Calculated properties

Rh (#225), under a constant hydrostatic pressure of 4 GPa, in tension along [100], other stresses relaxed, stress and strain counted from the hydrostatic state | r²SCAN (remark: run without spin, though a magnetic state lies lower at the highest stress; past the first instability in r2SCAN) | lowest phonon frequency (over a small supercell's wavevectors without the translations, negative if imaginary, at 12.5% tensile strain): -1.85 THz | lowest phonon frequency (over a small supercell's wavevectors without the translations, negative if imaginary, at 15% tensile strain): -2.88 THz | lowest phonon frequency (over a small supercell's wavevectors without the translations, negative if imaginary, at 25% tensile strain): -4.19 THz
Au_n (n = 2) on O-precovered Ru(0001) (¼ ML O in hcp hollows, 2×2 periodicity), lowest flat-lying form | r²SCAN+rVV10 (remark: the slab's magnetism may be an artefact) | shortest Au-Au distance within the cluster: 2.71 Å | shortest distance to a surface Ru atom: 2.70 Å | net Bader charge on the cluster: -0.27 e | net Hirshfeld spin moment on the cluster: 0.0 μB | adhesion energy against the free cluster frozen in this shape (positive if bound): 4.36 eV
Ge, zirconium interstitial (Zr_i), in the lowest form on its migration path | HSE (remark: the same calculation in r2SCAN missed its lab check) | relaxation volume (charge +2, Fermi level at the valence band top): 23.8 Å³ | relaxation volume (charge +2, Fermi level at the conduction band bottom): 40.1 Å³
cyclo[CH(SiI)CHCHCHCH]/CoSi2(111) adsorption system (Si-terminated surface) | optB88-vdW//rev-vdW-DF2 (remark: the same calculation in rev-vdW-DF2 missed its lab check) | formation energy (against HI(g), SiH4(g), CH4(g) and H2(g)): 3.92 eV
gaseous As(SH)3⁺, doublet, cation of: tris(sulfanyl)arsine | ωB97X-D3(BJ) | zero-point energy: 0.814 eV | lowest harmonic wavenumber: 124 cm-1 | highest harmonic wavenumber: 2714 cm-1
polar orthorhombic (Pca21) HfO2, (011) film at 0% biaxial strain, uniform polarization reversal with oxygen crossing the cation planes, through Pbcm | r²SCAN+rVV10 | volume per cation site (at the transition state): 32.28 Å³ | computed band gap (at the transition state): 4.95 eV
h-BN, nitrogen vacancy (V_N), at the measured lattice, charge 0, spin 1/2, about Cs symmetry, nucleus: B with 2 N at 1.44 Å, with the most spin | PBEsol on HSE06 geometries | isotropic ¹¹B hyperfine coupling a: 202 MHz | axial ¹¹B hyperfine coupling b (A∥ = a + 2b): 16.4 MHz | quadrupole coupling eQVzz/h of ¹¹B: 2.85 MHz | net spin on the atom (in its Voronoi cell): 0.302 electrons
gaseous GeF2(OH)2⁻, doublet, anion of: difluorodihydroxygermane | ωB97X-D3(BJ) | zero-point energy: 0.858 eV | lowest harmonic wavenumber: 146 cm-1 | highest harmonic wavenumber: 3875 cm-1
amorphous SiO2 with 1.4 × 10¹⁴ free OH groups/cm², etch step (*O)2SiF2 + HCl(g) → (*O)SiClF2 + *OH (HCl breaking the Si-O back bond; once the site has reacted with 1 HF), at the Si that starts bonded to F at 1.58, F at 1.58, O at 1.59 and O at 1.60 Å, whose 1.60 Å bond breaks, 1.45 nm² cell | rev-vdW-DF2//r²SCAN+rVV10 (remark: r2SCAN+rVV10 missed its lab check on barriers; one patch of a glass that a learned potential made; one site of one small amorphous model; the surface is metastable, as it has a lower form) | activation barrier (from the adsorbed state): 1.11 eV | transition-state energy (relative to the separated reactants): 0.81 eV | reverse barrier: 0.61 eV | overall barrier (largest rise from any state to a later one): 1.11 eV
Si2N2O (#36), bismuth-for-silicon substitution (Bi_Si), charge +1, atom: O with 1 Si at 1.66 Å and 1 Bi at 1.99 Å, 2.0 Å from the defect | HSE06 ΔSCF on r²SCAN geometries (remark: such values missed their lab check) | core-level O 1s binding-energy shift (relative to the perfect crystal): 0.48 eV
mono-H-terminated Si(100)-(2×1) (one H bonded to each dimer atom), etch step (*Si)2(*SiH)SiF + H2O(g) → (*Si)2SiF(OH) + *SiH2 (H2O breaking the Si-Si dimer bond), 1.18 nm² cell | r²SCAN+rVV10 | zero-point correction to the activation barrier (from the adsorbed state): -0.04 eV | zero-point correction to the transition-state energy (relative to the separated reactants): 0.03 eV | zero-point correction to the adsorption energy before reaction: 0.07 eV | zero-point correction to the reaction energy (from the separated reactants to the product): 0.01 eV
gaseous PtI4, name: platinum tetraiodide | CCSD(T)//ωB97X-D3(BJ) (remark: not checked against measurements; probably a little low, as the bonds to iodine come out too short) | vertical electron affinity: 4.09 eV | anion vertical detachment energy: 4.30 eV